Simulation summary

Within rev-vdW-DF2, the reaction Ir(EtCp)(chd)* → Ir(cyclo[CH2CHCHCHCHCH])(EtCp)* + H* on Ir(111) precovered with 3.7 NH per nm² (1.61 nm² cell, chd: 1,3-cyclohexadiene) (remark: the layer has a lower arrangement that the search missed; the search may have missed a lower arrangement of the layer) is found to have a C-H distance in the transition state (breaking bond) of 1.87 Å, a magnitude of the transition state's imaginary frequency (rigid slab) of 310 cm-1, a net Bader charge on the adsorbate in the transition state of 0.44 e and a zero-point correction to the forward barrier of -0.16 eV. cyclo[CCH(O)CH2CH2CCHCHCH2](ads) + O(ads) → cyclo[CCH(O)CH2CH2CCHCHCH](ads) + OH(ads) on Rh(100) was studied in rev-vdW-DF2, where its C-H distance in the transition state (breaking bond) equals 1.45 Å, its H-O distance in the transition state (forming bond) equals 1.19 Å, its magnitude of the transition state's imaginary frequency (rigid slab) equals 1410 cm-1, its net Bader charge on the adsorbate in the transition state equals -1.36 e and its zero-point correction to the forward barrier equals -0.13 eV. Within rev-vdW-DF2, the bond-breaking step that turns adsorbed CH3C(N)NC into adsorbed CH2C(N)NC plus hydrogen adatom on Al/Ru-terminated RuAl(110) is found to have a C-H distance in the transition state (breaking bond) of 1.55 Å, a magnitude of the transition state's imaginary frequency (rigid slab) of 758 cm-1, a net Bader charge on the adsorbate in the transition state of -1.56 e and a zero-point correction to the forward barrier of -0.12 eV. the reaction CH3CH2CH2C* → CH3CH2CHC* + H* on Al-terminated Ni2Al3(10-11) was studied in rev-vdW-DF2, where its C-H distance in the transition state (breaking bond) equals 1.94 Å, its magnitude of the transition state's imaginary frequency (rigid slab) equals 430 cm-1, its net Bader charge on the adsorbate in the transition state equals -2.46 e and its zero-point correction to the forward barrier equals -0.18 eV. Within rev-vdW-DF2, the reaction Ru(C2H5)Cp(CO)2* → Ru(cyclo[CCHCHCHCH])(C2H5)(CO)2* + H* on Ru(10-15) precovered with 8.9 O per nm² (1.69 nm² cell) (remark: the layer has a lower arrangement that the search missed; the layer rearranges into a higher form than its reference, and a lower one may exist; the search may have missed a lower arrangement of the layer) is found to have a C-H distance in the transition state (breaking bond) of 1.56 Å, a magnitude of the transition state's imaginary frequency (rigid slab) of 909 cm-1, a net Bader charge on the adsorbate in the transition state of -0.07 e and a zero-point correction to the forward barrier of -0.20 eV. Within rev-vdW-DF2, the reaction CoCp2* → Co(cyclo[CCHCHCHCH])(Cp)* + H* on Co/Si-terminated CoSi(100) precovered with 1.9 (Cp) per nm² (slab cell with a surface area of 1.56 nm²) is found to have a C-H distance in the transition state (breaking bond) of 1.55 Å, a magnitude of the transition state's imaginary frequency (rigid slab) of 691 cm-1, a net Bader charge on the adsorbate in the transition state of 0.20 e and a zero-point correction to the forward barrier of -0.11 eV. Within rev-vdW-DF2, Mo(CH2CHCHCH2)3* → Mo(CH2CHCHCH2)2(CH2CHCCH2)* + H* on Mo(110) precovered with 9.1 NH/nm² (slab cell with a surface area of 1.75 nm²) (remark: the layer has a lower arrangement that the search missed) is found to have a C-H distance in the transition state (breaking bond) of 1.55 Å, a magnitude of the transition state's imaginary frequency (rigid slab) of 1113 cm-1, a net Bader charge on the adsorbate in the transition state of -1.28 e and a zero-point correction to the forward barrier of -0.17 eV.